Simulation summary

With GGA-PBE, we obtain for CaRu2Si2 (I4/mmm) a volume of 17.1 Å³ per atom.